Calculated properties

When TiRu2Ge (space group P4/mmm) is calculated with DFT (r2SCAN) (remark: doubtful: the k-mesh, or the interpolation on it, may be too coarse), the thermal expansion coefficient across the c axis at 300 K is 6.316 10⁻⁶/K and the thermal expansion coefficient along the c axis at 300 K is 9.948 10⁻⁶/K. When K3P (space group P6_3/mmc) is calculated with DFT (PBEsol) (remark: doubtful), the thermal expansion coefficient across the c axis at 300 K is 36.89 10⁻⁶/K.